DFT results

## Sc2Mo4Al3C3 (C2/c)
r2SCAN meta-GGA results
ρλ along the worst axis: 29.8 ×10⁻¹⁶ Ω m²

## Rb4NpSe5 (I4)
r2SCAN+rVV10 results
ρλ along the worst axis: 224 ×10⁻¹⁶ Ω m²
degree of transport spin polarisation: 100 %

## PtPdSrBa (Amm2)
r2SCAN meta-GGA results
ρλ along the worst axis: 496 ×10⁻¹⁶ Ω m²

## AgMnIrO6 (P-31c)
r2SCAN meta-GGA results
ρλ along the worst axis: 46.5 ×10⁻¹⁶ Ω m²
degree of transport spin polarisation: -71 %

## AgPt₂Sr₂ (Immm)
r2SCAN meta-GGA results
ρλ along the worst axis: 33.1 ×10⁻¹⁶ Ω m²

## SnGaCa₂ (Amm2)
r2SCAN meta-GGA results
ρλ along the worst axis: 110 ×10⁻¹⁶ Ω m²

## Rh₄Sc₃ (R3̄)
r2SCAN meta-GGA results
ρλ along the worst axis: 21.9 ×10⁻¹⁶ Ω m²

## RhCoLa₂Si₄ (Amm2)
r2SCAN meta-GGA results
ρλ along the worst axis: 29.2 ×10⁻¹⁶ Ω m²